Computed values

mBJ gives CrAlCl6 (#148) a conduction-band effective mass of 1.56 m₀.

HLE16 predicts that NaTlCdSe2 (#12) has a conduction-band effective mass of 0.35 m₀.

TASK predicts that InGaS2 (P21/m) has a conduction-band effective mass of 0.62 m₀.

HISS gives Ca2MgVO4 (#65) (remark: not the ground state) a conduction-band effective mass of 0.37 m₀.

DFT (LDA) predicts that Bi2TeO6 (Ccce) has a conduction-band effective mass of 0.48 m₀.

r2SCAN+D3(BJ) gives Cd3Zn3S5Se (#156) a conduction-band effective mass of 0.16 m₀.

MS-B86bl gives BeCd2ZnTe4 (#82) a conduction-band effective mass of 0.11 m₀.

DFT-r2SCAN predicts that In2Ga2S5Se (#5) has a conduction-band effective mass of 0.08 m₀.